When the second transition state in the aqueous cleavage of the Si-H bond of Si(OH)-H on an edge of a ten-atom cage cut from silicon and capped with H, as on a (100) face (a cluster model of silicon) by water (3 further explicit waters, in pure water, associative path; at this point: Si-H breaks and 2 H transfers) is calculated with B3LYP-D4/C-PCM, the r(Si–H_leaving) is 1.697 Å and the imaginary-mode frequency νi (magnitude) is 580 cm-1.
We ran ωB97X-D3(BJ) on gaseous SiH(NH2)2⁻ (singlet, anion of: diamidohydridosilicon) and found that its center–ligand internuclear distance R(Si–H) is 1.542 Å, its center–ligand internuclear distance R(Si–N) is 1.828 Å, its θ_H-Si-N is 95 deg and its bond angle ∠(N–Si–N) is 107 deg.
We ran B3LYP-D4/C-PCM on the second transition state in the aqueous cleavage of the Si-H bond of SiH-H on an edge of a ten-atom cage cut from silicon and capped with H, as on a (100) face (a cluster model of silicon) by F⁻ (3 further explicit waters, etchant at 1 mol/L, associative path; at this point: Si-H breaks and H transfer) and found that its r(Si–H_leaving) is 2.086 Å and its imaginary-mode frequency νi (magnitude) is 289 cm-1.
We ran PBE0-D3(BJ) on gaseous SiHF3 and found that its Si-H bond length (central atom to ligand) is 1.460 Å, its Si-F bond length (central atom to ligand) is 1.573 Å, its q(Si) of the central atom, IAO is 1.83 e and its net Bader charge on the Si center is 3.20 e.
When the first transition state in the aqueous cleavage of the Si-H bond of Si(OH)-H on an edge of a ten-atom cage cut from silicon and capped with H, as on a (100) face (a cluster model of silicon) by HF2⁻ (3 further explicit waters, etchant at 1 mol/L, associative path; at this point: Si-F forms and 2 H transfers) is calculated with B3LYP-D4/C-PCM, the r(Si–H_leaving) is 1.523 Å, the imaginary-mode frequency νi (magnitude) is 133 cm-1, the incipient Si–F bond length is 2.188 Å and the angle of the bond being formed to the leaving-group bond is 177 deg.
When the second transition state in the aqueous oxidation of the Si-H bond of Si(OSiH3)3-H (a cluster model of silicon's native oxide) by H2O2 with F⁻ (3 further explicit waters, etchant at 1 mol/L, its parts already together, multistep oxidation; at this point: H-O forms, Si-H breaks, O-O breaks and 2 H transfers) is calculated with B3LYP-D4/C-PCM, the r(Si–H_leaving) is 1.601 Å and the imaginary-mode frequency νi (magnitude) is 671 cm-1.
We ran B3LYP-D4/C-PCM on the first intermediate in the aqueous cleavage of the Si-H bond of SiF3-H by water (3 further explicit waters, in pure water, associative path; at this point: adduct) and found that its r(Si–H_leaving) is 1.472 Å, its internuclear separation R(Si–O) of the new bond is 1.727 Å and its bond angle between the newly attached and departing groups is 124 deg.
We ran ωB97X-D3(BJ) on gaseous SiHFBr2⁻ (doublet, anion of: dibromofluorosilane) and found that its Si–H interatomic distance is 1.492 Å, its Si–F interatomic distance is 1.630 Å, its center–ligand internuclear distance R(Si–Br) is 2.451 Å, its bond angle ∠(Br–Si–Br) is 161 deg, its θ_Br-Si-F is 96 deg and its θ_Br-Si-H is 96 deg.
We ran ωB97X-D3(BJ) on SiH₃CH₃ + SiH₂ → CH₃SiH₂SiH₃ (insertion, gas phase) and found that its r_Si–H (broken bond, product geometry) is 3.17 Å, its residual Si···H Mayer bond order in the product after cleavage of that bond is 0.00, its Si-Si distance (new bond in the product) is 2.33 Å, its Si-Si Mayer bond order (new bond in the product) is 0.95, its newly formed Si–H bond distance in the product is 1.49 Å and its Mayer bond order of the product's new silicon–hydrogen bond is 0.95.
We ran B3LYP-D4/C-PCM on the second intermediate in the aqueous cleavage of the Si-H bond of Si(SiH3)(NH2)(OH)-H (a cluster model of silicon with nitrogen) by F⁻ (3 further explicit waters, etchant at 1 mol/L, associative path; at this point: adduct) and found that its r(Si–H_leaving) is 1.488 Å, its internuclear separation R(Si–F) of the new bond is 1.737 Å and its bond angle between the newly attached and departing groups is 92 deg.
When the gas-phase oxidative addition Ir(C2H4)Cp + SiH2Cl2 → IrH(SiHCl2)(C2H4)Cp is calculated with ωB97X-D3(BJ), the r_Si–H (broken bond, product geometry) is 2.32 Å, the residual Si···H Mayer bond order in the product after cleavage of that bond is 0.16, the newly formed Ir–Si bond distance in the product is 2.28 Å, the Mayer bond order of the product's new iridium–silicon bond is 0.89, the newly formed Ir–H bond distance in the product is 1.58 Å and the Mayer bond order of the product's new iridium–hydrogen bond is 0.77.
We ran B3LYP-D4/C-PCM on the second transition state in the aqueous cleavage of the Si-H bond of Si(OSiH3)3-H (a cluster model of silicon's native oxide) by H3PO4 (3 further explicit waters, etchant at 1 mol/L, associative path; at this point: Si-H breaks and H transfer) and found that its r(Si–H_leaving) is 1.751 Å and its imaginary-mode frequency νi (magnitude) is 1033 cm-1.
When the third transition state in the aqueous cleavage of the Si-H bond of SiH(SiH3)2-H (a cluster model of silicon) by OH⁻ with N(CH3)4⁺ (3 further explicit waters, etchant at 1 mol/L, its parts already together, associative path; at this point: H transfer) is calculated with B3LYP-D4/C-PCM, the r(Si–H_leaving) is 3.453 Å and the imaginary-mode frequency νi (magnitude) is 713 cm-1.
We ran ωB97X-D3(BJ) on gaseous SiH2FI (name: fluoroiodosilane) and found that its center–ligand internuclear distance R(Si–H) is 1.473 Å, its Si–F interatomic distance is 1.597 Å, its Si–I interatomic distance is 2.405 Å, its θ_F-Si-H is 108 deg, its θ_F-Si-I is 109 deg and its bond angle ∠(H–Si–H) is 113 deg.
We ran B3LYP-D4/C-PCM on the second transition state in the aqueous cleavage of the Si-H bond of Si(OSiH3)3-H (a cluster model of silicon's native oxide) by HO2⁻ (keeping its O-O bond) (3 further explicit waters, etchant at 1 mol/L, associative path; at this point: Si-H breaks and H transfer) and found that its r(Si–H_leaving) is 1.984 Å and its imaginary-mode frequency νi (magnitude) is 838 cm-1.
We ran B3LYP-D4/C-PCM on the first transition state in the aqueous cleavage of the Si-H bond of Si(GeH3)(SiH3)2-H (a cluster model of SiGe) by OH⁻ (3 further explicit waters, etchant at 1 mol/L, associative path; at this point: Si-O forms) and found that its r(Si–H_leaving) is 1.483 Å, its imaginary-mode frequency νi (magnitude) is 99 cm-1, its incipient Si–O bond length is 2.401 Å and its angle of the bond being formed to the leaving-group bond is 76 deg.
We ran ωB97X-D3(BJ) on gaseous SiH2(NsBu2)⁻ (singlet, anion of: (di-sec-butylamido)dihydridosilicon) and found that its center–ligand internuclear distance R(Si–H) is 1.546 Å, its Si–N interatomic distance is 1.820 Å, its bond angle ∠(H–Si–H) is 93 deg, its H-Si-N bond angle (min.) is 99 deg and its maximum H–Si–N valence angle is 101 deg.
We ran ωB97X-D3(BJ) on the gas-phase protolysis SiH3N(CH3)2 + HCl → SiH2ClN(CH3)2 + H2 and found that its Si–H interatomic distance for the bond that reacts in the first reactant is 1.49 Å, its MBO of the reacting Si–H bond in reactant 1 is 0.95, its Hirshfeld atomic charge on silicon in reactant 1 is 0.34 e, its r(H-Cl) for the reacting bond of reactant 2 is 1.28 Å and its BO_Mayer(H–Cl) of the reacting bond in reactant 2 is 0.99.
We ran B3LYP-D4/C-PCM on the first transition state in the aqueous cleavage of the Si-H bond of Si(SiH3)3-H (a cluster model of silicon) by NH2O⁻ (3 further explicit waters, etchant at 1 mol/L, associative path; at this point: Si-O forms) and found that its r(Si–H_leaving) is 1.490 Å, its imaginary-mode frequency νi (magnitude) is 74 cm-1, its incipient Si–O bond length is 2.357 Å and its angle of the bond being formed to the leaving-group bond is 78 deg.
When the gas-phase protolysis SiH(CH3)3 + CH3OH → Si(CH3)3(OCH3) + H2 is calculated with ωB97X-D3(BJ), the Si–H interatomic distance for the bond that reacts in the first reactant is 1.49 Å, the MBO of the reacting Si–H bond in reactant 1 is 0.94, the Hirshfeld atomic charge on silicon in reactant 1 is 0.36 e, the r(H-O) for the reacting bond of reactant 2 is 0.96 Å and the BO_Mayer(H–O) of the reacting bond in reactant 2 is 0.98.
We ran B3LYP-D4/C-PCM on the second transition state in the aqueous cleavage of the Si-H bond of Si(SiH3)3-H (a cluster model of silicon) by water (helped by F⁻) (3 further explicit waters, etchant at 1 mol/L, associative path; at this point: Si-H breaks and H transfer) and found that its r(Si–H_leaving) is 1.648 Å and its imaginary-mode frequency νi (magnitude) is 125 cm-1.
We ran B3LYP-D4/C-PCM on the first transition state in the aqueous cleavage of the Si-H bond of Si(GeH3)2(SiH3)-H (a cluster model of SiGe) by F⁻ (3 further explicit waters, etchant at 1 mol/L, associative path; at this point: Si-F forms) and found that its r(Si–H_leaving) is 1.485 Å, its imaginary-mode frequency νi (magnitude) is 49 cm-1, its incipient Si–F bond length is 2.048 Å and its angle of the bond being formed to the leaving-group bond is 83 deg.
When the third intermediate in the aqueous cleavage of the Si-H bond of Si(NH2)3-H (a cluster model of hydrogen-rich nitride or polysilazane) by water (3 further explicit waters, in pure water, associative path; at this point: with the bond broken and a new group on the center) is calculated with B3LYP-D4/C-PCM, the r(Si–H_leaving) is 4.021 Å.
We ran B3LYP-D4/C-PCM on Si(GeH₃)₂(SiH₃)-H with aqueous solvation (before any attack on the bond shown by the dash) and found that its r(Si–H_leaving) is 1.490 Å.
We ran ωB97X-D3(BJ) on the gas-phase ligand exchange SiCl4 + Si2H6 → SiHCl3 + SiH3SiH2Cl and found that its interatomic distance R(Si-H) of the newly created bond in the first product is 1.47 Å, its Mayer bond order of the new Si-H bond in the first product is 0.94, its net atomic charge of Si in the first product by Hirshfeld partitioning is 0.35 e, its d(Si–Cl) of the new bond in the second product is 2.06 Å, its Mayer bond index for the Si-Cl bond formed in the second product is 1.11 and its Hirshfeld charge q(Si) at the reaction site of product 2 is 0.25 e.
When gaseous SiH3(OCH2CF3) is calculated with PBE0-D3(BJ), the Si-H bond length (central atom to ligand) is 1.482 Å, the Si-O bond length (central atom to ligand) is 1.655 Å, the q(Si) of the central atom, IAO is 0.90 e and the net Bader charge on the Si center is 2.86 e.
When the first transition state in the aqueous oxidation of the Si-H bond of Si(SiH3)(SnH3)(OH)-H (a cluster model of SiGeSn) by HO2⁻ (3 further explicit waters, etchant at 1 mol/L, multistep oxidation; at this point: Si-O forms) is calculated with B3LYP-D4/C-PCM, the r(Si–H_leaving) is 1.510 Å, the imaginary-mode frequency νi (magnitude) is 103 cm-1, the incipient Si–O bond length is 2.411 Å and the angle of the bond being formed to the leaving-group bond is 175 deg.
We ran B3LYP-D4/C-PCM on the second intermediate in the aqueous cleavage of the Si-H bond of SiH3-H by OH⁻ (3 further explicit waters, etchant at 1 mol/L, associative path; at this point: with the bond broken and a new group on the center) and found that its r(Si–H_leaving) is 3.455 Å, its internuclear separation R(Si–O) of the new bond is 1.647 Å and its bond angle between the newly attached and departing groups is 36 deg.
When the second transition state in the aqueous cleavage of the Si-H bond of Si(OSiH3)(SiH3)2-H (a cluster model of silicon's native oxide) by OH⁻ (3 further explicit waters, etchant at 1 mol/L, associative path; at this point: Si-H breaks and 2 H transfers) is calculated with B3LYP-D4/C-PCM, the r(Si–H_leaving) is 2.246 Å and the imaginary-mode frequency νi (magnitude) is 1246 cm-1.
We ran B3LYP-D4/C-PCM on the first transition state in the aqueous cleavage of the Si-H bond of Si(GeH3)2(OH)-H (a cluster model of SiGe) by F⁻ (3 further explicit waters, etchant at 1 mol/L, associative path; at this point: Si-F forms) and found that its r(Si–H_leaving) is 1.486 Å, its imaginary-mode frequency νi (magnitude) is 120 cm-1, its incipient Si–F bond length is 2.143 Å and its angle of the bond being formed to the leaving-group bond is 81 deg.
When the transition state for the gas-phase addition reaction MoO₂F₂ + SiH₄ → MoH(O)(SiH₃O)F₂ (singlet path) is calculated with ωB97X-D3(BJ), the d(Si–H) of the breaking bond is 1.72 Å, the Si-H Mayer bond order (breaking bond) is 0.40, the d(Mo–H) of the forming bond is 1.82 Å, the BO_Mayer(Mo–H) of the forming bond is 0.54, the d(Si–O) of the forming bond is 1.92 Å and the BO_Mayer(Si–O) of the forming bond is 0.57.
When the vapor-phase oxidative addition (OA) step Co(CO)₂(NO) + SiH₂Cl₂ → CoH(SiHCl₂)(CO)₂(NO) is calculated with ωB97X-D3(BJ), the r(Si-H) for the reacting bond of reactant 2 is 1.47 Å, the BO_Mayer(Si–H) of the reacting bond in reactant 2 is 0.94 and the Si Hirshfeld charge (reactant 2) is 0.35 e.